At the DFT-r2SCAN level, an O atom (bonded to 3 In at 2.07 to 2.11 Å) in a-In–Ga–Zn–O with cation ratio In:Ga:Zn = 2:1:1 (defect-free, quenched sample 3) (remark: such values missed their lab check; a learned potential made the glass) shows an electric quadrupole coupling constant C_Q of the O-17 nucleus of 3.80 MHz and an EFG tensor asymmetry of 0.69.

At the rev-vdW-DF2 level, the reaction Ru(CH2CHCHCH2)(PhEt)* + O* → Ru(cyclo[C(CHCH3)CHCHCHCHCH])(CH2CHCHCH2)* + OH* on Ru(10-11) (PhEt: ethylbenzene) (remark: the barrier may be far too high, as the path may not begin at the reactant's lowest pose) shows a length of the breaking C-H bond in the transition state of 1.41 Å, a H-O bond length in the transition state (forming bond) of 1.20 Å, a magnitude of the TS imaginary frequency with the slab atoms held fixed of 1338 cm⁻¹, a net Bader charge of the adsorbate at the transition state of -1.42 e and a ΔZPE‡ (forward) of -0.19 eV.